amorphous SiO2 with 4.1 OH per nm², reaction [C5H9O2]* + Ru(EtCp)2 → EtCp* + [C5H9O2]Ru(EtCp) (Ru(EtCp)2 = bis(ethylcyclopentadienyl)ruthenium) at a full inhibitor layer of pivalic acid (bound by tBuCOOH + OH* → C5H9O2* + H2O; 2.8 per nm²), less one molecule per cell,, 1.45 nm² cell, gas at 10 Pa by transition-state theory on r2SCAN+rVV10 (remark: not checked against measurements; from a constrained structure, not a true saddle; one patch of a glass that a learned potential made; the slab has a lower form; with estimated vibrations) -> log10 of the prefactor of the reaction from the adsorbed state in s⁻¹ at 250 °C 11.1, log10(k/s⁻¹) from the adsorbed state at 250 °C -38.9
clean Mo(110), reaction Mo(CO)6 → Mo(CO)5* + CO* at a full inhibitor layer of methanesulfonic acid (bound by MeSO3H → CH3SO3* + ½ H2; 5.9 per nm²), surface cell area 1.54 nm², p = 10 Pa by transition-state theory on r2SCAN+rVV10 (remark: not checked against measurements; from a constrained structure, not a true saddle; the inhibitors move aside, over an unknown barrier; with estimated vibrations) -> log10 of the prefactor of the reaction from the adsorbed state in s⁻¹ at 250 °C 9.0, log10(k/s⁻¹) from the adsorbed state at 250 °C -50.1
a-Si3N4 slab terminated by NH2 (4.3 nm⁻²) and NH (4.3 nm⁻²), reaction [C2F3O2]* + MoO2Cl2 → Cl* + [C2F3O2]MoO2Cl at a full inhibitor layer of CF3COOH (bound by CF3COOH + NH2* → C2O2F3* + NH3; 3.4 per nm²), surface cell area 1.16 nm², p = 10 Pa by transition-state theory on r2SCAN+rVV10 (remark: not checked against measurements; its edge-sharing tetrahedra may be unusually reactive; one patch of a glass that a learned potential made; the slab has a lower form; with estimated vibrations) -> log10 of the prefactor of the reaction from the adsorbed state in s⁻¹ at 400 °C 13.2, log10(k/s⁻¹) from the adsorbed state at 400 °C -3.2
clean W(110), reaction [C2H3O2]* + AlMe3 → Me* + [C2H3O2]AlMe2* (AlMe3 = trimethylaluminium) at a full inhibitor layer of acetic acid (bound by AcOH → C2H3O2* + ½ H2; 7.4 per nm²), less one molecule per cell,, surface cell area 1.48 nm², p = 10 Pa by transition-state theory on r2SCAN+rVV10 (remark: not checked against measurements; from a constrained structure, not a true saddle; with estimated vibrations) -> log10 of the prefactor of the reaction from the adsorbed state in s⁻¹ at 250 °C 13.1, log10(k/s⁻¹) from the adsorbed state at 250 °C -12.4
bare TiN(100), reaction AlMe3 → C3H8Al* + H* (by C-H scission, with the H going to the surface's N; AlMe3 = trimethylaluminium), 1.16 nm² cell, gas at 10 Pa by transition-state theory on r2SCAN+rVV10 (remark: this method missed its lab check on sticking probabilities; with estimated vibrations) -> log10 of the prefactor of the reaction from the adsorbed state in s⁻¹ at 250 °C 12.8, log10(k/s⁻¹) from the adsorbed state at 250 °C -0.3
clean Ru(0001), reaction [C2H3O2]* + Ru(C6H6)(chd) → [C2H3O2]Ru(C6H6)* + chd (Ru(C6H6)(chd) = (benzene)(1,3-cyclohexadiene)ruthenium) at a full inhibitor layer of acetic acid (bound by AcOH → C2H3O2* + ½ H2; 7.6 per nm²), less one molecule per cell,, surface cell area 1.57 nm², p = 10 Pa by transition-state theory on r2SCAN+rVV10 (remark: not checked against measurements; from a constrained structure, not a true saddle; with estimated vibrations) -> log10 of the prefactor of the reaction from the adsorbed state in s⁻¹ at 250 °C 12.9, log10(k/s⁻¹) from the adsorbed state at 250 °C -12.3
amorphous Al2O3 surface with an OH density of 7.2 nm⁻², reaction Mo(CO)6 → Mo(CO)5* + CO at a full inhibitor layer of butylphosphonic acid (bound by BuPO3H2 + OH* → PC4H10O3* + H2O; 5.4 per nm²), surface cell area 1.11 nm², p = 10 Pa by transition-state theory on r2SCAN+rVV10 (remark: not checked against measurements; a structure isn't fully relaxed; from a constrained structure, not a true saddle; one patch of a glass that a learned potential made; the reference layer relaxed to a lower form; the slab has a lower form; with estimated vibrations) -> log10 of the prefactor of the reaction from the adsorbed state in s⁻¹ at 250 °C 12.3, log10(k/s⁻¹) from the adsorbed state at 250 °C -104.0
amorphous HfO2 surface with an OH density of 6.7 nm⁻², reaction Hf(NMe2)4 → HfC8H24N4(H)* (in which the surface's O-H bond parts, with what it took from the surface in brackets; Hf(NMe2)4 = tetrakis(dimethylamido)hafnium) at a full inhibitor layer of butylphosphonic acid (bound by BuPO3H2 + OH* → PC4H10O3* + H2O; 3.3 per nm²), less one molecule per cell,, surface cell area 1.19 nm², p = 10 Pa by transition-state theory on r2SCAN+rVV10 (remark: not checked against measurements; from a constrained structure, not a true saddle; one patch of a glass that a learned potential made; with estimated vibrations) -> log10 of the prefactor of the reaction from the adsorbed state in s⁻¹ at 250 °C 9.9, log10(k/s⁻¹) from the adsorbed state at 250 °C 9.5
Cu(100), with half a layer of Cl in fourfold hollows (c(2×2)), reaction BuSH → SBu* + H* (by S-H scission, on the surface's metal atoms; BuSH = butanethiol), 1.01 nm² cell, gas at 10 Pa by transition-state theory on r2SCAN+rVV10 (remark: this method missed its lab check on sticking probabilities; other bonds change too; with estimated vibrations) -> log10 of the prefactor of the reaction from the adsorbed state in s⁻¹ at 250 °C 11.0, log10(k/s⁻¹) from the adsorbed state at 250 °C -3.6